We ran MACE-MPA-0 (machine-learned potential) on ZrPbTeSe$_6$ (space group Cm, No. 8) (remark: doubtful: the cell and its end members may not have kept one structure) and found that its energy of mixing from Pb2TeSe6 and Zr2TeSe6 in the C2/m structure is 37.19 meV/atom.